DFT results

MACE-MPA-0 (machine-learned potential) run on ScZnGaGe in No. 47 finished: formation energy per atom = -0.4 eV atom⁻¹
GGA-PBEsol run on Y2ScInN4 in Cmmm, at 4 GPa finished: lowest q = 0 optical phonon frequency ν_opt (minus sign if imaginary) = 95.83 cm-1
HSE run on PtAg5 in Cmmm finished: lowest q = 0 optical phonon frequency ν_opt (minus sign if imaginary) = 94.52 cm-1
r²SCAN run on BaAg2P4 in Fddd finished: average volume per atom = 23 Å^3/atom
HSE run on RuZn2Ge in No. 194 finished: K_0 = 135 GPa
LDA run on GaB2As3 in P3m1 (remark: doubtful: it includes the strain energy of another functional's geometry) finished: formation energy per atom = 0.1 eV atom⁻¹
HSE run on ZrWV4 in No. 216 finished: mean density of states in a window of roughly ±0.2 eV centred on E_F = 1.128 states/eV per atom, elastic stiffness constant C11 = 172.2 GPa, elastic stiffness constant C12 = 225.3 GPa, elastic stiffness constant C44 = 27.11 GPa
r²SCAN run on Zr2VTiSi4 in No. 6 finished: λ_e-ph = 0.293, electronic mean free path ℓ at 300 K = 5.608 nm